First-principles data

| Compound | Symmetry | System | Functional | Unrelaxed formation energy [eV] | Change of net moment [μB] |
|---|---|---|---|---|---|
| D019 Mn3Ga | P63/mmc | neutral Mn vacancy, Mn-rich | DFT-r2SCAN | 1.12 | -4.2 |
| LuCuO$_{3}$ | Pnma | neutral Cu vacancy (VCu), Cu-rich | DFT-r2SCAN | 5.00 | 2.9 |
| TiRhAs | Pnma | neutral Rh vacancy (VRh), Rh-rich | DFT-r2SCAN | 1.55 | 0.0 |
| Sr$_{2}$BN$_{2}$Cl | Pnma | neutral N vacancy (VN), site 4c at 0.29 0.25 0.2, N-rich | DFT-r2SCAN | 4.41 | 1 |